crystal, symmetry, case, method, result
Ni2In3, P-3m1, "Mo substituting for Ni, 1 in 12", GGA-PBEsol, mean density of states in a window of roughly ±0.4 eV centred on EF 0.452 states/eV per atom
cubic perovskite BaNbO₃, -, -, GGA-PBEsol, mean density of states in a window of roughly ±0.4 eV centred on EF 0.241 states/eV per atom
Sr₂Ir₂GaSi, "P4mm, no. 99", "neutral Ir on the Ga site, 24-site supercell", HSE, mean density of states in a window of roughly ±0.4 eV centred on EF 0.291 states/eV per atom
HfTi₄C₂N₃, "R3m, no. 160", "Nb dopant on a Ti site (site 3 of 4), 1-in-16 replacement", HSE, mean density of states in a window of roughly ±0.4 eV centred on EF 0.270 states/eV per atom
Hf2NbSb, P4/mmm, -, OFR2, mean density of states in a window of roughly ±0.4 eV centred on EF 0.656 states/eV per atom
LaScCu4, Cmmm, "Fe substituting for Cu, 1 in 16", r²SCAN+rVV10, mean density of states in a window of roughly ±0.4 eV centred on EF 0.703 states/eV per atom; spin polarization ratio near the Fermi energy -10.22 %; M_tot per cell 1.864 μ_B; largest on-site spin moment 2.822 μ_B
Ca₂RuIrSn₄, "Amm2, no. 38", "Fe dopant on an Ir site, 1-in-4 replacement", HSE03, mean density of states in a window of roughly ±0.4 eV centred on EF 0.383 states/eV per atom; spin polarization ratio near the Fermi energy -1.90 %; M_tot per cell 2.743 μ_B; largest on-site spin moment 3.012 μ_B
Ti₆PdBi, "Pm3̄, no. 200", -, r²SCAN, mean density of states in a window of roughly ±0.4 eV centred on EF 1.021 states/eV per atom
TiIrAu, "C2/m, no. 12", "Ni dopant on an Ir site, 1-in-12 replacement", r²SCAN+rVV10, mean density of states in a window of roughly ±0.4 eV centred on EF 0.554 states/eV per atom
SrAgSi, "I4̄m2, no. 119", "Au dopant on an Ag site, 1-in-10 replacement", r²SCAN+SOC, mean density of states in a window of roughly ±0.4 eV centred on EF 0.512 states/eV per atom
Ni₄AgS₈, "F4̄3m, no. 216", -, GGA-PBEsol, mean density of states in a window of roughly ±0.4 eV centred on EF 0.519 states/eV per atom
CaCu3Se3, R-3, "Sc substituting for Ca, 1 in 4", r²SCAN, mean density of states in a window of roughly ±0.4 eV centred on EF 0.552 states/eV per atom
Ca₄Ag₂ZnGa, "R3̄m, no. 166", "Cd dopant on an Ag site, 1-in-8 replacement", GGA-PBEsol, mean density of states in a window of roughly ±0.4 eV centred on EF 0.620 states/eV per atom
WSi₄C₅, "R3m, no. 160", "Nb dopant on a W site, 1-in-4 replacement", HSE, mean density of states in a window of roughly ±0.4 eV centred on EF 0.146 states/eV per atom
Ir₂AuZn₃, "C2/m, no. 12", "In dopant on a Zn site (8-fold site), 1-in-12 replacement", r²SCAN+SOC, mean density of states in a window of roughly ±0.4 eV centred on EF 0.220 states/eV per atom
RuAl₆, "Cmcm, no. 63", "Fe dopant on a Ru site, 1-in-4 replacement", HISS+SOC, mean density of states in a window of roughly ±0.4 eV centred on EF 0.216 states/eV per atom